[r2SCAN meta-GGA] Be3F9RbZn (space group P-6c2, no. 188): rms vibrational amplitude of rubidium in the c direction at 298 K = 0.204 Å, u_rms of Rb perpendicular to c at 298 K = 0.134 Å, rms vibrational amplitude of zinc in the c direction at 298 K = 0.098 Å, u_rms of Zn perpendicular to c at 298 K = 0.105 Å, rms vibrational amplitude of beryllium in the c direction at 298 K = 0.112 Å, u_rms of Be perpendicular to c at 298 K = 0.100 Å
[r2SCAN meta-GGA] CdZnSe2 (space group P3m1): refractive index n⊥ for polarisation normal to c = 2.516, refractive index nc (E ∥ c) = 2.560
[r2SCAN meta-GGA] BS3Tb (space group Pna21, no. 33): ωLO,max = 900 cm-1
[r2SCAN meta-GGA] Mn7Pd9 (space group I4/mmm, no. 139): pressure derivative of the highest mode frequency = 2.9 cm-1/GPa, Grueneisen coefficient of the highest-lying vibrational mode = 1.85, minimum mode Grüneisen parameter γ_min (ω ≥ 50 cm-1) = 1.3, bulk modulus = 145 GPa
[r2SCAN+rVV10] HgIn4Te3 (space group P2/c, no. 13): shortest Hg–In distance = 3.01 Å, shortest In–Te distance = 3.06 Å
[HSE06 hybrid DFT] S3Tl2Zr (space group P21/m, no. 11): optical dielectric constant = 8.05, refr. index = 2.84, birefringence magnitude = 0.065, optical reflectivity at photon energies below Eg = 0.229, αe = 25.4 Å³ per formula unit
[r2SCAN meta-GGA] Ni7PdSi8 (space group P-1, no. 2), Ni 2p core level, reference: NiAl, in space group 221: core-level binding energy referenced to the Fermi level = 853.56 eV, core-level ΔEb = 0.76 eV, ΔBE (initial-state contribution) = 0.73 eV, core-level shift due to final-state effects = 0.03 eV
[r2SCAN meta-GGA] scandium orthoniobate (space group I41/a, no. 88): static relative permittivity = 33
[r2SCAN meta-GGA] Cr9O2S22Sr6 (space group R-3, no. 148): mean phonon frequency ⟨ω⟩ for Sr atoms = 93 cm-1, mean phonon frequency ⟨ω⟩ for Cr atoms = 224 cm-1, mean phonon frequency ⟨ω⟩ for O atoms = 368 cm-1, mean phonon frequency ⟨ω⟩ for S atoms = 233 cm-1
[r2SCAN+SOC] ZnAlON (space group Pca21), electrons: (S²σ/τ)_max at T = 300 K = 2.2 ×10¹⁰ W/(m K² s), (S²σ/τ)_max at T = 600 K = 6.0 ×10¹⁰ W/(m K² s), (S²σ/τ)_max at T = 900 K = 11 ×10¹⁰ W/(m K² s)
[HSE06+SOC] Sb2TeSe2 (space group R3m), electrons: max. power factor/τ (Seebeck magnitude ≥ 100 μV/K, T = 300 K) = 1.8 ×10¹⁰ W/(m K² s), max. power factor/τ (Seebeck magnitude ≥ 100 μV/K, T = 600 K) = 8.3 ×10¹⁰ W/(m K² s)
[HSE06 hybrid DFT] rubidium zinc chloride (space group Pnma, no. 62): optical dielectric constant = 2.51, refr. index = 1.59, birefringence magnitude = 0.022, optical reflectivity at photon energies below Eg = 0.051, αe = 16.4 Å³ per formula unit